First-principles data

* ordered Ba$_{0.25}$Sr$_{0.75}$ [Fm-3m, No. 225], point defect Ba$_{\mathrm{i}}^{×}$, calculated in a cell of 32 atoms: PBE mean density of states in a window of roughly ±0.4 eV centred on E$_{F}$ 1.425 states/eV per atom
* SrCaSi [Pnma, No. 62], (001)-oriented surface, film thickness 4.5 Å: PBEsol (remark: doubtful: the gap is so narrow that the bands may be crossed or inverted) theoretical band-gap energy 0.11 eV
* TiWO$_{5}$ [Pmn2$_{1}$, No. 31], (100)-oriented surface, film thickness 9.4 Å: r²SCAN average nearest-neighbour interatomic distance 1.777 angstrom, film thickness (nucleus to nucleus) 8.394 angstrom, minimum nearest-neighbour distance 1.680 angstrom
* ScHfRu2 [P4/mmm]: PET-OMAD-S (machine-learned potential) isotropic shear modulus μ (Hill approximation) 73.63 GPa, VRH-averaged elastic modulus E 192.1 GPa, stiffness matrix element C11 319.9 GPa, stiffness matrix element C12 91.65 GPa, stiffness matrix element C13 86.40 GPa, stiffness matrix element C33 307.5 GPa
* Ru$_{3}$Co [C2/m, No. 12], (001)-oriented surface, film thickness 9.1 Å: PBEsol near-E$_{F}$ spin polarization 3.00 %
* CuSnO$_{2}$ [P4mm, No. 99]: PBE+D3(BJ) a-axis lattice constant 3.864 angstrom, unit-cell edge length c 4.014 angstrom, ρ$_{calc}$ 5.935 g/cm³, average nearest-neighbour interatomic distance 2.037 angstrom, mean interlayer d-spacing 4.014 angstrom
* Co$_{2}$Cu [P2/m, No. 10]: PBEsol mean density of states in a window of roughly ±0.2 eV centred on E$_{F}$ 1.105 states/eV per atom, near-E$_{F}$ spin polarization -70.33 %, highest spin moment of any atom 1.673 μB
* β-PbO: HSE06 theoretical band-gap energy 2.86 eV [experiment: band gap = 2.7 eV (orthorhombic, indirect)]
* ordered Ta$_{0.5}$Nb$_{0.5}$WMo [Amm2, No. 38], (010)-oriented surface, film thickness 9.0 Å: SevenNet-0 (machine-learned potential) specific surface energy 2.48 J m⁻²
* MgPb4SnS6 [P2/m], (110) surface, 7.2 Å film: SevenNet-l3i5 (machine-learned potential) specific surface energy 0.29 J m⁻²
* NbSn$_{2}$S$_{6}$ [P-3m1, No. 164], point defect P$_{\mathrm{S}}$ (site 3 of 3), site fraction 1/24: LDA mean density of states in a window of roughly ±0.4 eV centred on E$_{F}$ 0.225 states/eV per atom
* demicheleite-(Cl) (BiSCl) [Pnma], neutral S interstitial, 24-atom cell, from the pure elements: TPSS (remark: doubtful: it includes the strain energy of another functional's geometry) formation energy E$_{f}$ 1.86 eV
* TaCrN$_{2}$ [P3m1, No. 156]: r²SCAN net spin moment 0.38 μB per atom
* Sn$_{3}$S$_{4}$Se$_{2}$, point defect P$_{\mathrm{S}}$ (site 2 of 4) in a sheet, site fraction 1/12: HSE06 (remark: doubtful) electron affinity 5.98 eV
* CaCuP [P6$_{3}$/mmc, No. 194]: PBE ΔH$_{f}$ -0.88 eV atom⁻¹
* LiBiO$_{3}$ [R-3c, No. 167]: PBE+D3(BJ) theoretical band-gap energy 0.62 eV [experiment: LiBiO3 (Pccn): optical gap = 1.8 eV (diffuse reflectance)]
* In [I4/mmm, No. 139], (100)-oriented surface, film thickness 15.4 Å: LDA (remark: doubtful: it includes the strain energy of another functional's geometry) specific surface energy 0.56 J m⁻² [experiment: In (I4/mmm): mean surface energy = 0.63 J/m² (generally measured just below the melting point)]
* MgCd$_{5}$O$_{6}$ [P31m, No. 157]: SevenNet-0 (machine-learned potential) ΔH$_{f}$ -1.30 eV atom⁻¹
* WMo$_{6}$ [R-3, No. 148], (11-20)-oriented surface, film thickness 17.6 Å: PBE electron work function 3.88 eV
* B2 CoAl [Pm-3m], (110) surface, 10.0 Å film: PBE specific surface energy 2.28 J m⁻²
* ZnSiN$_{2}$ [P3m1, No. 156]: LDA electron effective mass 0.29 m₀
* Co$_{2}$Cu$_{3}$ [Immm, No. 71]: MEAM (force field) isotropic shear modulus μ (Hill approximation) 65.68 GPa, VRH-averaged elastic modulus E 173.8 GPa
* ordered TiGe$_{0.5}$Si$_{0.5}$O$_{4}$ [C2, No. 5]: MACE-MPA-0 (machine-learned potential) compression modulus 17 GPa
* Al$_{3}$BNP$_{3}$ [Amm2, No. 38]: PBEsol compression modulus 119 GPa